Simulation summary

Compound	System	Method	Remark	Result
post-abstraction complex for TiBr4 + H → TiBr3 + HBr (gas phase)	total electron spin 1/2	ωB97X-D3(BJ)	-	Ti–Br distance (bond broken in the reaction) 2.63 Å; MBO(Ti–Br) for the bond broken during the reaction 0.46; separation of the hydrogen and bromine atoms between which the reaction forms a bond 1.43 Å; MBO(H–Br) for the bond formed during the reaction 0.92
elementary step *Al(acac) → *Al + *acac over Ir(111)	acac: acetylacetonate	rev-vdW-DF2	this method puts whole depositions too far uphill	reaction energy with each species adsorbed separately 1.48 eV
amorphous mixed oxide of indium, gallium and zinc in the atomic proportions 5:1:3	O atom (bonded to 3 In and 1 Zn at 1.99 to 2.54 Å), melt-quench model no. 4, without defects	r²SCAN with semicore states	such values missed their lab check; a learned potential made the glass; the sign means little, as η is near 1	electric quadrupole coupling constant C_Q of the O-17 nucleus -2.71 MHz
amorphous TiO2 with 4.1 OH/nm²	reaction O-H* + HfCl4 → O-HfCl3* + HCl at a full inhibitor layer of butylphosphonic acid (bound by BuPO3H2 + OH* → PC4H10O3* + H2O; 3.4 per nm²), surface cell area 1.46 nm²	ωB97M-V//r²SCAN+rVV10	not checked against measurements; a surface atom is drawn up, over an unknown barrier; one patch of a glass that a learned potential made; other bonds change too	ΔE_rxn (separated reactants → separated products) 0.77 eV
reaction Ta(CH3)3Cl2(g) + Si2Cl6(g) + 11/2 H2(g) → TaSi2(s) + 3 CH4(g) + 8 HCl(g)	-	rev-vdW-DF2	this method missed its lab check, putting depositions too far uphill	reaction energy without zero-point or thermal corrections 2.07 eV; free energy change of the reaction at 200 °C, 1 bar of each gas 0.13 eV; free energy change of the reaction at 300 °C, 1 bar of each gas -0.32 eV; free energy change of the reaction at 400 °C, 1 bar of each gas -0.76 eV
intermediate in the aqueous oxidation of the Si-Si bond of SiH3-SiH3 (a cluster model of silicon) by H2O2	3 further explicit waters, etchant at 1 mol/L, multistep oxidation; at this point: adduct	ωB97M-V/SMD//B3LYP-D4	-	bond order (Wiberg) of the Si–Si linkage to the departing fragment 0.99; charge of the central Si in Knizia's intrinsic atomic orbital scheme 0.48 e; leaving Si atom charge (IAO) 0.35 e; bond order (Wiberg) of the new Si–O linkage 0.25
the gas-phase ion-pair formation e⁻ + B(OiPr)2 → B(OiPr)⁺ + OiPr⁻ + e⁻	-	B2GP-PLYP-D3(BJ)//ωB97X-D3(BJ)	not checked against measurements	thermochemical threshold at 0 K 10.39 eV
W(110), with half a layer of O in threefold hollows (2×1)	reaction BuSH → SBu* + H* (by S-H scission, on the surface's metal atoms; BuSH = butanethiol), 1.13 nm² cell	optB88-vdW//r²SCAN+rVV10	r2SCAN+rVV10 missed its lab check on barriers	activation energy from the adsorbed state 0.41 eV; transition-state energy referenced to the reactants at infinite separation -0.92 eV